Computed values

hybrid DFT (HSE06) run on rhombohedral IrLa6O12 (space group R-3) (remark: doubtful: the run may have ended in a false, metastable or unconverged electronic or spin state) finished: magnetic moment per atom = 0.05 μB per atom